1. rhombohedral La₂Rh₃Al (space group R3̄m): HSE06 density of states within about 0.4 eV of the Fermi energy 0.310 states/eV per atom
2. rhombohedral MgSc₄RuGa₂ (space group R3̄m): PBEsol density of states within about 0.4 eV of the Fermi energy 0.468 states/eV per atom
3. Co3GaGe2 (space group P6/mmm): EV93 density of states within about 0.4 eV of the Fermi energy 0.813 states/eV per atom, spin polarization near EF -41.41 %, highest spin magnetic moment among all atomic sites 0.286 μ_B
4. 2H-niobium diselenide (space group P6₃/mmc), Ga atom occupying a Nb lattice site, 1 out of 8: HSE06 density of states within about 0.4 eV of the Fermi energy 0.344 states/eV per atom
5. Zr2PdAu (space group P4/mmm): MVS density of states within about 0.4 eV of the Fermi energy 0.989 states/eV per atom
6. tetragonal Pt₃Al (space group P4/mbm), Na atom occupying an Al lattice site, 1 out of 8: OFR2 density of states within about 0.4 eV of the Fermi energy 0.632 states/eV per atom
7. C11b Cr₂Al, Ir atom occupying an Al lattice site, 1 out of 9: LDA density of states within about 0.4 eV of the Fermi energy 0.877 states/eV per atom
8. Pd9ZnBi2 (space group P4/mmm): LDA density of states within about 0.4 eV of the Fermi energy 0.465 states/eV per atom
9. GaAl5N5As (space group Cm): r2SCAN density of states within about 0.4 eV of the Fermi energy 0.030 states/eV per atom
10. HfPtAl (space group P-62c), Pd substituting for Pt (9-fold site), 1 in 12: r2SCAN density of states within about 0.4 eV of the Fermi energy 0.361 states/eV per atom
11. triclinic SbP (antimony phosphide) (space group P1̄), neutral interstitial O atom, supercell size: 36 atoms: HSE06+D3(BJ) density of states within about 0.4 eV of the Fermi energy 0.094 states/eV per atom
12. CuFeSb (space group R-3m), Mo substituting for Fe, 1 in 8: LDA density of states within about 0.4 eV of the Fermi energy 0.789 states/eV per atom, spin polarization near EF -27.82 %, net spin magnetic moment per cell 11.71 μ_B, highest spin magnetic moment among all atomic sites 1.769 μ_B
13. monoclinic Y₆AuAg₅ (space group P2/m), Zn atom occupying an Au lattice site, 1 out of 4: r2SCAN density of states within about 0.4 eV of the Fermi energy 0.653 states/eV per atom
14. tetragonal Ba₂YAg₃Bi₄ (space group P4̄m2): HSE06 density of states within about 0.4 eV of the Fermi energy 0.348 states/eV per atom
15. Hf3Co2Ni4Si6 (space group C2/m), neutral Si-on-Co antisite, 45-atom cell: r2SCAN+rVV10 density of states within about 0.4 eV of the Fermi energy 0.385 states/eV per atom, spin polarization near EF -11.76 %, net spin magnetic moment per cell 7.389 μ_B, highest spin magnetic moment among all atomic sites 1.027 μ_B
16. cubic HfRhNiSn (space group F4̄3m): r2SCAN density of states within about 0.4 eV of the Fermi energy 0.635 states/eV per atom